Computed values

According to HSE06 (partly with r²SCAN force constants) + T-matrix and Boltzmann transport, Be substituting for Si (BeSi) in 4H-silicon carbide (4H polytype, Si(h) site, q = -2, no phonon-carrier scattering, directionally averaged) (remark: the same calculation in r2SCAN missed its lab check on dopants that give free carriers; the defect's scattering is probably a little low; the change in the bonds probably reaches beyond the atoms calculated) has a defect density required to reduce the lattice thermal conductivity by 10% at 300 K of 3.3e+19 cm^-3 and a defect density required to reduce the lattice thermal conductivity by 50% at 300 K of 5.5e+20 cm^-3.
At the PBEsol (partly with r²SCAN force constants) + T-matrix and Boltzmann transport level, Ti substituting for Mg (TiMg) in magnesium oxide (q = +2, without phonon-carrier scattering) (remark: the same calculation in r2SCAN missed its lab check on dopants that give free carriers; the defect's scattering is probably a little low) shows a defect density required to reduce the lattice thermal conductivity by 10% at 300 K of 4e+19 cm^-3 and a defect density required to reduce the lattice thermal conductivity by 50% at 300 K of 7.4e+20 cm^-3.
According to r²SCAN + T-matrix and Boltzmann transport, a H interstitial (H_{i}) in zinc oxide (+1 charge state, excluding phonon scattering by free carriers, isotropic average) (remark: this method missed its lab check on dopants that give free carriers; the defect's scattering is probably a little low; rough, as an atom is too loosely held to be harmonic) has a defect density required to reduce the lattice thermal conductivity by 10% at 300 K of 8.1e+18 cm^-3 and a defect density required to reduce the lattice thermal conductivity by 50% at 300 K of 1.7e+20 cm^-3.
At the HSE06 (partly with r²SCAN force constants) + T-matrix and Boltzmann transport level, Rh on In's site in bixbyite In2O3 (Ia-3) (S6-symmetric In site, neutral) (remark: the same calculation in r2SCAN missed its lab check) shows a defect density required to reduce the lattice thermal conductivity by 10% at 300 K of 4e+20 cm^-3.
According to r²SCAN + T-matrix and Boltzmann transport, vanadium substituting for Al in aluminum nitride (neutral charge state, spin moment 2 μB, orientationally averaged) (remark: this method missed its lab check; leaves out scattering by the defect's spin or reorientation) has a defect density required to reduce the lattice thermal conductivity by 10% at 300 K of 7.6e+18 cm^-3 and a defect density required to reduce the lattice thermal conductivity by 50% at 300 K of 1.4e+20 cm^-3.
At the HSE06 (partly with r²SCAN force constants) + T-matrix and Boltzmann transport level, a substitutional O impurity (OC) in diamond (carbon) (defect charge -1, spin moment 1 μB, phonon-electron scattering not included) (remark: the same calculation in r2SCAN missed its lab check on dopants that give free carriers; leaves out scattering by the defect's spin or reorientation; rough, as its spin state depends on the k-points) shows a defect density required to reduce the lattice thermal conductivity by 10% at 300 K of 1.8e+18 cm^-3 and a defect density required to reduce the lattice thermal conductivity by 50% at 300 K of 2.6e+19 cm^-3.
According to r²SCAN + T-matrix and Boltzmann transport, interstitial Cu in zinc-blende GaAs (F-43m) (charge +1, no free-carrier scattering) (remark: this method missed its lab check on dopants that give free carriers; the defect's scattering is probably a little low; rough, as an atom is too loosely held to be harmonic) has a defect density required to reduce the lattice thermal conductivity by 10% at 300 K of 1.4e+19 cm^-3 and a defect density required to reduce the lattice thermal conductivity by 50% at 300 K of 2.1e+20 cm^-3.
According to PBEsol (partly with r²SCAN force constants) + T-matrix and Boltzmann transport, a Si interstitial (Si_{i}) in sapphire (alumina) (+4 charge state, excluding phonon scattering by free carriers, isotropic average) (remark: the same calculation in r2SCAN missed its lab check on dopants that give free carriers; the defect's scattering is probably a little low) has a defect density required to reduce the lattice thermal conductivity by 10% at 300 K of 2.3e+19 cm^-3 and a defect density required to reduce the lattice thermal conductivity by 50% at 300 K of 3.8e+20 cm^-3.
At the r²SCAN + T-matrix and Boltzmann transport level, H substituting for N (HN) in beta-silicon nitride (N(2c) site on the threefold axis, neutral, off-center H, directionally averaged) (remark: this method missed its lab check; this method makes the pure crystal's conductivity far too high; a defect's relative effect may be much too large; rough, as an atom is too loosely held to be harmonic) shows a defect density required to reduce the lattice thermal conductivity by 10% at 300 K of 3.9e+18 cm^-3 and a defect density required to reduce the lattice thermal conductivity by 50% at 300 K of 5e+19 cm^-3.
At the HSE06 (partly with r²SCAN force constants) + T-matrix and Boltzmann transport level, a Li interstitial (Li_{i}) in beta-gallium oxide (C2/m) (+1 charge state, excluding phonon scattering by free carriers, isotropic average) (remark: the same calculation in r2SCAN missed its lab check on dopants that give free carriers; the defect's scattering is probably a little low) shows a defect density required to reduce the lattice thermal conductivity by 10% at 300 K of 8.9e+19 cm^-3.
According to PBEsol (partly with r²SCAN force constants) + T-matrix and Boltzmann transport, Sb substituting for B (SbB) in zinc-blende boron phosphide (q = +2, without phonon-carrier scattering) (remark: the same calculation in r2SCAN missed its lab check on dopants that give free carriers; from a small supercell, whose images affect the defect strongly) has a defect density required to reduce the lattice thermal conductivity by 10% at 300 K of 9.9e+17 cm^-3 and a defect density required to reduce the lattice thermal conductivity by 50% at 300 K of 2.5e+19 cm^-3.
At the HSE06 (partly with r²SCAN force constants) + T-matrix and Boltzmann transport level, the O vacancy in tetragonal germanium dioxide (+2 charge state, excluding phonon scattering by free carriers, isotropic average) (remark: the same calculation in r2SCAN missed its lab check on dopants that give free carriers; the defect's scattering is probably a little low; a lower structure may have been missed; this charge state may not be the stable one) shows a defect density required to reduce the lattice thermal conductivity by 10% at 300 K of 3.7e+19 cm^-3 and a defect density required to reduce the lattice thermal conductivity by 50% at 300 K of 5.5e+20 cm^-3.
At the PBEsol (partly with r²SCAN force constants) + T-matrix and Boltzmann transport level, W substituting for B (WB) in c-boron nitride (+1 charge state with 2 unpaired e⁻, excluding scattering by free carriers) (remark: the same calculation in r2SCAN missed its lab check on dopants that give free carriers; the defect's scattering is probably a little low; leaves out scattering by the defect's spin or reorientation; from a small supercell, whose images affect the defect strongly) shows a defect density required to reduce the lattice thermal conductivity by 10% at 300 K of 2.5e+18 cm^-3 and a defect density required to reduce the lattice thermal conductivity by 50% at 300 K of 4.3e+19 cm^-3.
At the HSE06 (partly with r²SCAN force constants) + T-matrix and Boltzmann transport level, Ge substituting for Be (GeBe) in wurtzite beryllium oxide (+2 charge state, excluding phonon scattering by free carriers, isotropic average) (remark: the same calculation in r2SCAN missed its lab check on dopants that give free carriers; the defect's scattering is probably a little low) shows a defect density required to reduce the lattice thermal conductivity by 10% at 300 K of 5.4e+18 cm^-3 and a defect density required to reduce the lattice thermal conductivity by 50% at 300 K of 6.5e+19 cm^-3.
At the r²SCAN + T-matrix and Boltzmann transport level, Ni substituting for Ga (NiGa) in gallium nitride (neutral charge state, spin moment 3 μB, orientationally averaged) (remark: this method missed its lab check; leaves out scattering by the defect's spin or reorientation) shows a defect density required to reduce the lattice thermal conductivity by 10% at 300 K of 1.1e+20 cm^-3.
At the PBEsol (partly with r²SCAN force constants) + T-matrix and Boltzmann transport level, the O vacancy in rhombohedral indium gallium zinc oxide (R3m) (orientationally averaged, ordered configuration, Ga3Zn1-coordinated O site, defect charge +2, scattering by free carriers not included) (remark: the same calculation in r2SCAN missed its lab check on dopants that give free carriers; the defect's scattering is probably a little low; the change in the bonds probably reaches beyond the atoms calculated; the real, disordered material conducts heat much less well; a lower structure may have been missed; this charge state may not be the stable one) shows a defect density required to reduce the lattice thermal conductivity by 10% at 300 K of 3.9e+19 cm^-3 and a defect density required to reduce the lattice thermal conductivity by 50% at 300 K of 6.9e+20 cm^-3.